When the potassium silver arsenide K5AgAs2 (space group R-3m) (using the Rb5AgAs2 cell parameters) is calculated with HSE06 hybrid DFT (remark: doubtful), the harmonic average of the effective mass of holes over crystal directions is 1.062 m₀. We ran DFT (PBEsol) on Fe4PtPdNi2 (space group Cmmm) (at 10 GPa) and found that its largest Pt–ligand distance in the first coordination shell is 2.580 Å and its relative change in volume ΔV/V0 is -4.089 %. We ran DFT (PBEsol) on Mn2IrCo2CuAl2 (space group P-4m2) (P-4m2 ordering, 100% unlike pairs) and found that its unit-cell edge length a is 4.118 Å, its unit cell dimension c is 5.719 Å, its crystallographic density Dx is 9.200 g/cm^3 and its average nearest-neighbour interatomic distance is 2.496 Å. When C8H12S4 (space group P-1) is calculated with r²SCAN+D3(BJ), the harmonic average of the effective mass of holes over crystal directions is 2.010 m₀.